Calculated properties

Crystal  Case  Functional  Remark  Result
amorphous multicomponent oxide with In, Ga and Zn cations in a mole ratio of 3:2:1  Ga atom (bonded to 4 O at 1.83 to 1.91 Å), undefected host, quenched structure no. 4  r²SCAN with semicore states  such values missed their lab check; a learned potential made the glass  quadrupole coupling C_Q of ⁷¹Ga 28.3 MHz
non-crystalline In-Ga oxide of metal composition In:Ga = 1:5  Ga atom (bonded to 4 O at 1.81 to 1.87 Å), undefected host, quenched structure no. 8  LAK on r²SCAN geometries  such values missed their lab check; a learned potential made the glass  quadrupole coupling C_Q of ⁷¹Ga 15.2 MHz
non-crystalline Ga-Zn oxide of metal composition Ga:Zn = 5:1  Ga atom (bonded to 4 O; 2.33 Å from the defect) at interstitial H (charge -1; as a hydroxyl; nearest metals Ga at 2.3 Å, Ga at 2.4 Å, Ga at 2.4 Å, Zn at 2.7 Å and Ga at 3.1 Å)  HSE06 on r²SCAN geometries  such values missed their lab check; a learned potential made the glass; metals trap two of the electrons; includes a lasting rearrangement of the glass; the sign means little, as η is near 1  quadrupole coupling C_Q of ⁷¹Ga -38.8 MHz
non-crystalline In-Ga oxide of metal composition In:Ga = 1:2  Ga atom (bonded to 4 O at 1.82 to 1.87 Å), undefected host, quenched structure no. 6  r²SCAN with semicore states  such values missed their lab check; a learned potential made the glass  quadrupole coupling C_Q of ⁷¹Ga -20.9 MHz
amorphous form of Ga₂O₃  Ga atom (bonded to 4 O at 1.82 to 1.89 Å), undefected host, quenched structure no. 5  LAK on r²SCAN geometries  such values missed their lab check; a learned potential made the glass  quadrupole coupling C_Q of ⁷¹Ga 18.9 MHz
amorphous multicomponent oxide with In, Ga and Zn cations in a mole ratio of 1:3:6  Ga atom (bonded to 4 O; 2.82 Å from the defect) at interstitial H (charge +1; as a hydroxyl; nearest metals Zn at 2.4 Å, Zn at 2.4 Å, Zn at 2.5 Å, In at 2.8 Å and Ga at 2.8 Å)  HSE06 on r²SCAN geometries  such values missed their lab check; a learned potential made the glass; includes a lasting rearrangement of the glass  quadrupole coupling C_Q of ⁷¹Ga -10.3 MHz
amorphous multicomponent oxide with In, Ga and Zn cations in a mole ratio of 2:1:3  Ga atom (neighbours O at 1.85, 1.93, 1.94 and 2.05 Å; H at 1.65 Å; nearest metal Zn at 2.70 Å; 1.65 Å from the defect) at interstitial H (charge -1; as H on metal; nearest metals Ga at 1.6 Å, In at 1.9 Å, Zn at 2.7 Å, Zn at 3.0 Å and Ga at 3.2 Å)  r²SCAN  such values missed their lab check; a learned potential made the glass; usually not the lowest form at this charge; the sign means little, as η is near 1  quadrupole coupling C_Q of ⁷¹Ga -12.7 MHz; field-gradient asymmetry η 0.95
non-crystalline Ga-Zn oxide of metal composition Ga:Zn = 1:1  Ga atom (neighbours O at 1.82, 1.86 and 1.95 Å; H at 1.59 Å; nearest metal Zn at 2.95 Å; 1.59 Å from the defect) at an O vacancy holding one H (charge -1; as H on metal; the missing O was bonded to 2 Ga and 1 Zn; nearest metals Ga at 1.9 Å, Zn at 2.1 Å, Ga at 2.6 Å, Zn at 3.0 Å and Zn at 3.1 Å)  HSE06 on r²SCAN geometries  such values missed their lab check; a learned potential made the glass; metals trap two of the electrons  quadrupole coupling C_Q of ⁷¹Ga 20.3 MHz; field-gradient asymmetry η 0.61